A C atom (bonded to 2 H and 2 C; one of 2 alike) of intact adsorbed BuNH2 on bare TiN(100) surface (θ = 0.86 nm⁻²) was studied in r2SCAN ΔSCF on r2SCAN+rVV10 geometries (remark: not checked against measurements; the hole is probably overscreened in this small cell), where its core-level C 1s binding-energy shift (relative to C bonded to 2 H and 2 C in gaseous BuNH2, 1.52 and 1.52 Å from its heavy neighbours, after adding the adsorbate-free surface's work function) equals -1.32 eV and its final-state (screening) part of the C 1s shift (relative to C bonded to 2 H and 2 C in gaseous BuNH2, 1.52 and 1.52 Å from its heavy neighbours, after adding the adsorbate-free surface's work function) equals -1.98 eV.